{"compound": "Sc4AlN5(110) surface", "space_group": "I4/mmm", "system": "6.6 Å thin film", "method": "SevenNet-0 (machine-learned potential)", "E_surf [J/m2]": 1.0}
{"compound": "CoNi2Al3(110) surface", "space_group": "P4/mmm", "system": "4.0 Å thin film", "method": "PET-OMAD-S (machine-learned potential)", "E_surf [J/m2]": 2.0}
{"compound": "Fe2CoPd(110) surface", "space_group": "P4/mmm", "system": "7.6 Å thin film", "method": "PBEsol", "E_surf [J/m2]": 2.4}
{"compound": "HfTiN(010) surface", "space_group": "Cmmm", "system": "7.5 Å thin film", "method": "PET-OMat-S (machine-learned potential)", "E_surf [J/m2]": 2.2}
{"compound": "bcc iron(111) surface", "system": "10.6 Å thin film", "method": "PBEsol", "remark": "doubtful: it includes the strain energy of another functional's geometry", "E_surf [J/m2]": 3.2, "measured": "Fe (Im-3m): mean surface energy = 2.1 J/m² (generally measured just below the melting point)"}
{"compound": "PtGa(001) surface", "space_group": "P2_13", "system": "9.9 Å thin film", "method": "MACE-MPA-0 (machine-learned potential)", "E_surf [J/m2]": 0.9}
{"compound": "HgZn2SeTe2(100) surface", "space_group": "Imm2", "system": "4.3 Å thin film", "method": "PET-MAD-S 1.6 (machine-learned potential)", "E_surf [J/m2]": 0.2}
{"compound": "C40 niobium disilicide(0001) surface", "space_group": "P6_422", "system": "6.6 Å thin film", "method": "r2SCAN", "remark": "doubtful: it includes the strain energy of another functional's geometry", "E_surf [J/m2]": 2.4}